a-Si<sub>28</sub>P<sub>4.6</sub>O<sub>67.4</sub> was studied in r²SCAN+rVV10 (remark: a learned potential made the glass; the cells have voids), where its harmonic vibrational heat capacity per unit mass at 500 K equals 0.966 J/(g K) and its harmonic vibrational heat capacity per unit mass at 600 K equals 1.03 J/(g K).